[PBEsol on r2SCAN+rVV10 geometries] tetragonal (P4mm) BaTiO3(001) sandwiched between short-circuited V(001) electrodes, single-domain TiO2-terminated slab, 17 cation layers thick, bcc V constrained to the slab's in-plane lattice, abrupt contacts (remark: not checked against measurements; the electrode is strained by up to 5.9%; carriers spilled into the film in r2SCAN+rVV10, so barriers and fields reflect a pinned band edge, not the interface): through-thickness electric field in the film (positive along P, negative against it) = -0.6 MV/cm
[B3LYP-D4/C-PCM with no outer waters] [Fe(C2H6O7P2)(OH)(H2O)3] dissolved in water, octahedral, sextet, ligand bound by 2 phosphoryl O, protonated at alcohol O and phosphoryl O ×2; ligand, in any protonation state: 1-hydroxyethane-1,1-diphosphonate: shortest bond length from Fe to the ligand's phosphoryl O = 1.950 Å, longest bond length from Fe to the ligand's phosphoryl O = 2.080 Å, length of the Fe–O(H) bond = 1.853 Å, shortest Fe–OH2 bond length = 2.146 Å, longest Fe–OH2 bond length = 2.165 Å
[transition-state theory on r2SCAN+rVV10] Ru(0001) (clean surface), reaction Hf(NMe2)4 → Hf(NMe2)3* + NMe2* (Hf(NMe2)4 = tetrakis(dimethylamido)hafnium) at a full inhibitor layer of CF3COOH (bound by CF3COOH → C2O2F3* + ½ H2; 6.3 per nm²), less one molecule per cell,, 1.57 nm² surface unit cell, gas-phase pressure of 10 Pa (remark: not checked against measurements; the adsorbed precursor is ionized, so this holds only at about one per cell; the inhibitors move aside, over an unknown barrier; with estimated vibrations): log₁₀ of the Arrhenius prefactor for the surface reaction starting from the adsorbed state, in s⁻¹, at 250 °C = 8.6, log10 of the first-order rate constant for reaction of the adsorbed species, in s⁻¹, at 250 °C = -6.1
[r2SCAN] C solutes at the symmetric Σ11 (113)[1-10] tilt boundary in fcc Ir, interstitial, 8.16 solute atoms/nm²: closest C-Ir approach = 1.96 Å, q_Bader(C solute) = -0.57 e, GB expansion along the plane normal, referenced to the clean GB = 0.57 Å
[rev-vdW-DF2] reaction 2 MoOF4(g) + 6 HI(g) → Mo(s) + MoO2F2(g) + 3 I2(g) + 6 HF(g) (remark: this method missed its lab check, putting depositions too far uphill): electronic contribution to the reaction energy = 2.13 eV, Gibbs free energy change at 200 °C for gaseous reactants and products each at 1 bar = 1.33 eV, Gibbs free energy change at 300 °C for gaseous reactants and products each at 1 bar = 1.07 eV, Gibbs free energy change at 400 °C for gaseous reactants and products each at 1 bar = 0.81 eV
[transition-state theory on rev-vdW-DF2 with r2SCAN+rVV10's prefactor] a single O adatom on bare β-Si3N4(0001) (remark: the same calculation in r2SCAN+rVV10 missed its lab check on barriers; the surface is metastable, as it has a lower form): rate constant k_hop(25 °C) per path, easiest direction = 5.7e-11 s⁻¹, rate constant k_hop(100 °C) per path, easiest direction = 2.6e-06 s⁻¹, rate constant k_hop(250 °C) per path, easiest direction = 0.54 s⁻¹, rate constant k_hop(400 °C) per path, easiest direction = 480 s⁻¹
[r2SCAN on r2SCAN+rVV10 geometries] hydroxylated monoclinic HfO2(-111) surface (2.3 terminal OH/nm², 2.3 bridging OH/nm²), surface O atom (bonded to 2 H and Hf; donating an H bond to O; 0.1 Å above the adsorbate-free surface's top heavy atom) beside intact adsorbed ZrCl4, adsorption density 0.76 nm⁻² (remark: at best metastable, as a reacted form is lower; a bond of the surface opens): Q_Bader of O (ground state) = -1.33 e, O Bader charge (core-hole state, incl. hole charge) = -0.86 e
[r2SCAN-D4//PBE0-D3(BJ)] gas-phase reaction SiF3(O2CH) → SiHF3 + CO2 (remark: not checked against measurements): 298 K reaction enthalpy = 61.0 kJ/mol